First-principles data

DFT (r2SCAN) predicts that SnGaMn (I4/mmm) (remark: the magnetic order is undecided) has a net spin moment of 0.0 μB/atom. DFT (r2SCAN) predicts that a (101̄2)-oriented surface of 1:2 ordered perovskite Ta₂MgBa₃O₉ has a surface formation energy of 1.0 J m-2. DFT (r2SCAN) gives a (1 0 0)-oriented surface of U₄Na₃O₁₂ (Im3̄) a surface formation energy of 0.9 J m-2. r²SCAN+U gives MnLuO₃ (Pnma) a bulk modulus B0 of 182 GPa. hybrid DFT (HSE06) gives Pb3(SeO3)2I2 (C2/c) a theoretical E_gap of 3.7 eV. DFT (r2SCAN) gives a (0001)-oriented surface of Al₂Ti₅C₃ MAX phase a r2SCAN energy change on adsorption of H₂O without dissociation of -0.59 eV. DFT (r2SCAN) gives Nb₇AgLi₂₄O₃₂ (R3m) a G of 64 GPa and an E-modulus of 158 GPa. DFT (r2SCAN) predicts that a (112̄0)-oriented surface of CuLuS₂ (P3m1) has a surface formation energy of 0.8 J m-2.